{"compound": "villiaumite (NaF)", "system": "3 GPa", "method": "revPBE", "remark": "doubtful", "directionally averaged hole effective mass (harmonic mean) [m₀]": 2.626}
{"compound": "RbN3", "space_group": "P4/mmm, No. 123", "system": "12 GPa", "method": "DFT (LDA)", "remark": "doubtful", "directionally averaged hole effective mass (harmonic mean) [m₀]": 1.472}
{"compound": "NaPCO", "space_group": "R3m", "method": "DFT (LDA)", "directionally averaged hole effective mass (harmonic mean) [m₀]": 1.096}
{"compound": "MgZnO2", "space_group": "P-4m2, No. 115", "system": "under biaxial strain of -1.6% in the (100) plane", "method": "DFT-r2SCAN", "directionally averaged hole effective mass (harmonic mean) [m₀]": 0.944, "energy difference ΔE with respect to the unstrained lattice [meV atom⁻¹]": 4.335, "mean in-plane stress (negative in compression) [GPa]": -3.642}
{"compound": "elpasolite Cs2AgSbCl6", "system": "under biaxial strain of +2.4% in the (111) plane", "method": "GLLB-SC", "directionally averaged hole effective mass (harmonic mean) [m₀]": 0.487}
{"compound": "InAlN2", "space_group": "R3m, No. 160", "method": "DFT-PBE", "directionally averaged hole effective mass (harmonic mean) [m₀]": 0.352}
{"compound": "ScAl2N3", "space_group": "P3m1, No. 156", "system": "+3% axial strain along [0001] at fixed cross-section", "method": "DFT-PBEsol", "remark": "doubtful", "directionally averaged hole effective mass (harmonic mean) [m₀]": 0.995}
{"compound": "Na2LiCo3O6", "space_group": "C2/m", "method": "DFT-PBE", "remark": "doubtful", "directionally averaged hole effective mass (harmonic mean) [m₀]": 4.567}